DFT results

According to PBEsol, PbAu7 (space group Fm-3m) has an atomic volume of 18.1 Å³ per atom. At the HSE06 level, ZnRu2W (space group P4/mmm) shows a softest optical mode frequency at q = 0 (negative if unstable) of 108.7 cm^-1. According to HSE06, CuCa3N2O (space group P4/mmm) (+1% uniaxial strain along [001]) has an atomic volume of 15.0 Å³ per atom. According to PBEsol, In2NaBr3 (space group Immm) has an atomic volume of 31.6 Å³ per atom. At the r2SCAN0 level, chalcopyrite InCuTe2 shows a computed band-gap energy of 1.84 eV. In experiments on it, the band gap is 0.94 eV (chalcopyrite, single crystal, 1.1e+17 carriers per cm³, 300 K, p-type, as-grown with slight In excess, optical absorption). At the MACE-MPA-0 (machine-learned potential) level, ZnPtFeTi (space group F-43m) shows a bulk modulus of 168 GPa. According to MACE-MPA-0 (machine-learned potential), YSO (space group Cm) has a softest optical mode frequency at q = 0 (negative if unstable) of 89.35 cm^-1. According to MACE-MPA-0 (machine-learned potential), RhMoNb6 (space group Pmmm) has a Voigt–Reuss–Hill shear modulus of 58.89 GPa, an E_VRH of 162.6 GPa, a Voigt-Reuss-Hill Poisson ratio ν_VRH of 0.380, a polycrystalline P-wave velocity of 5.801 km/s, a v_t (polycrystal) of 2.550 km/s and a Θ_D (elastic) of 331.2 K.